Calculated properties

InGa2As3 (#9)
functional: HSE06 with spin–orbit coupling
intrinsic Seebeck coefficient at 600 K: -576 uV/K
intrinsic Seebeck coefficient at 900 K: -371 uV/K

Al2(SeO4)3 (R-3)
functional: r²SCAN
Al-projected mean phonon frequency: 394 cm^-1
Se-projected mean phonon frequency: 359 cm^-1
O-projected mean phonon frequency: 482 cm^-1

In7GeIrO8 (#216), n-type conduction
functional: HSE06 with spin–orbit coupling
Seebeck coefficient (1e+18 cm⁻³ doping, 900 K): -409 uV/K
Seebeck coefficient (1e+19 cm⁻³ doping, 900 K): -220 uV/K
Seebeck coefficient (1e+20 cm⁻³ doping, 900 K): -79 uV/K

CaRh2O4 (#227)
functional: r²SCAN
Ca-projected mean phonon frequency: 231 cm^-1
Rh-projected mean phonon frequency: 248 cm^-1
O-projected mean phonon frequency: 472 cm^-1

CuTi2O2(PO4)2 (#14)
functional: r²SCAN
highest phonon frequency ω_max: 1206 cm^-1
ωLO,max at Γ: 1205 cm^-1
average phonon wavenumber: 477 cm^-1
TD derived from the average phonon frequency: 916 K
max. phononic bandgap width: 154 cm^-1
zero-point vibrational energy: 88.8 meV atom⁻¹

K2AgBi (Cmcm), at 300 K
functional: r2SCAN+rVV10
force from third-order IFCs as % of that from second-order IFCs at classical thermal displacements: 28
four-phonon scattering as a percentage of all scattering of heat-carrying phonons: 19
Wigner coherence term as a percentage of total κL: 10

TeO3 (Pnna)
functional: r²SCAN
average on-site force constant of Te: 701 N/m
average on-site force constant of O: 253 N/m

Mn2Pd3O8 (C2/m)
functional: r2SCAN+U
1D u_rms(Mn) at 0 K: 0.044 Å
1D u_rms(Pd) at 0 K: 0.030 Å
1D u_rms(O) at 0 K: 0.054 Å

C7H14O2Cl2 (#1)
functional: r2SCAN+rVV10 and r2SCAN
frequency ω of the strongest infrared-active mode: 3296 cm^-1
intensity of the strongest infrared line: 2044 km/mol
total intensity of the IR-active modes: 4956 km/mol
highest LO frequency of the IR-active modes: 3441 cm^-1

Eu5Ru2O12 (#12)
functional: r²SCAN
average phonon wavenumber: 314 cm^-1
TD derived from the average phonon frequency: 603 K
max. phononic bandgap width: 8 cm^-1
zero-point vibrational energy: 58.4 meV atom⁻¹
gravimetric heat capacity at constant volume (298 K): 0.332 J/(g K)

BaSr3Si2 (#26), absolute temperature 300 K
functional: r²SCAN
force from third-order IFCs as % of that from second-order IFCs at classical thermal displacements: 18
four-phonon scattering as a percentage of all scattering of heat-carrying phonons: 12
Wigner coherence term as a percentage of total κL: 12

KH4C2PO6 (#4), n-type conduction
functional: r2SCAN with spin–orbit coupling
remark: The electrons are so heavy that they may hop rather than move in bands, which the calculation assumes
Seebeck coefficient (1e+18 cm⁻³ doping, 900 K): -807 uV/K
Seebeck coefficient (1e+19 cm⁻³ doping, 900 K): -609 uV/K
Seebeck coefficient (1e+20 cm⁻³ doping, 900 K): -410 uV/K
Seebeck coefficient (1e+21 cm⁻³ doping, 900 K): -206 uV/K